Calculated properties

LAK predicts that RhLuGe [Pnma, no. 62] (geometry optimized at the r²SCAN level, axis convention b < a < c) has a Fermi velocity averaged over the Fermi surface of 4.48 ×10⁵ m/s. HSE06 gives CaPd2Al3 [P6/mmm] (r2SCAN structure) a Fermi velocity averaged over the Fermi surface of 7.29 ×10⁵ m/s. r2SCAN + SOC gives 1T-tantalum carbosulfide (cell and coordinates from the r²SCAN meta-GGA) (remark: without dispersion, so weakly bound layers or chains may lie too far apart) a Fermi velocity averaged over the Fermi surface of 6.57 ×10⁵ m/s. r2SCAN gives PtBiSe [P213, no. 198] (cell and coordinates from the r²SCAN meta-GGA) a Fermi velocity averaged over the Fermi surface of 5.06 ×10⁵ m/s.